First-principles data

Crystal; Space group; System; Functional; Remark; Conduction-band effective mass [m₀]
trigonal ordered In₀.₅Ga₀.₅N; P3m1; -; PBEsol+SOC; -; 0.05
monoclinic Sc₂YLaO₆; Pm; -; WC; -; 1.07
orthorhombic SnTiPb₂O₆; Pmm2; +0.75% biaxial strain in the (001) plane; LDA; -; 0.66
HfZr2TiO8; C222; -; GGA-PBEsol; -; 0.83
hafnium disulphide (HfS₂); -; two-dimensional crystal, +0.75% biaxial strain in its plane; GGA-PBE; -; 0.45
HfTi3O8; Cm; -2.4% biaxial strain in the (001) plane; WC; doubtful; 2.13
In2Si2O7; C2/m; +2.25% biaxial strain in the (100) plane; PBE+D3(BJ); -; 0.33
orthorhombic ordered Mg₀.₇₅Zn₀.₂₅O; Cmmm; -; PBE+D3(BJ); -; 0.30
Ga2AlPAs2; I-4m2; -; GGA-PBE; -; 0.09
trigonal In₂YN₃; P3̄m1; -; GGA-PBE; -; 0.12
trigonal AlGaCu₂O₄; P3̄m1; -0.5% uniaxial strain along [11-20]; LDA; -; 0.55
tetragonal TiZrCa₂O₆; I4/m; -; GGA-PBEsol; doubtful; 0.91
cubic ZrO2; Fm-3m; -; MS2; -; 0.84
trigonal ScGe₂SbTe₅; P3m1; -; GLLB-SC; -; 0.54
In3Al2P3As2; Cm; -1.5% biaxial strain in the (001) plane; GGA-PBEsol; -; 0.08
ScAl2BN4; P3m1; on the lattice of GaAl2BN4; revTPSS; -; 0.76